formula & space group & case & method & conduction band minimum below the vacuum level [eV] \\
\hline
BiInO3 & C2/c & (11-1) surface, ending in O over BiO, from the bulk band edges & hybrid DFT (HSE06) & 3.34 \\